Formula	Space group	System	Method	Remark	Result
orthorhombic AuP	Imma, orthorhombic	p-type conduction	r2SCAN+SOC	The undoped crystal's own electrons and holes change the coefficient by 10 μV/K or more up to 10¹⁸ per cm³ at 600 K and up to 10¹⁹ at 900 K, and the second set's often at heavier doping and lower temperature too. Those values hang on the gap, and on giving electrons and holes the same relaxation time. r2SCAN usually makes a gap too narrow. HSE06 gives these bands a gap of 1.19 eV	Seebeck coefficient at 300 K and a carrier concentration of 1e+18 cm⁻³ 663 μV/K; Seebeck coefficient at 300 K and a carrier concentration of 1e+19 cm⁻³ 465 μV/K; Seebeck coefficient at 300 K and a carrier concentration of 1e+20 cm⁻³ 268 μV/K; Seebeck coefficient at 300 K and a carrier concentration of 1e+21 cm⁻³ 87 μV/K
stillwellite-type strontium boroarsenate	-	electrons in the conduction band	r2SCAN+SOC	-	Seebeck coefficient at 300 K and a carrier concentration of 1e+18 cm⁻³ -412 μV/K; Seebeck coefficient at 300 K and a carrier concentration of 1e+19 cm⁻³ -220 μV/K; Seebeck coefficient at 300 K and a carrier concentration of 1e+20 cm⁻³ -73 μV/K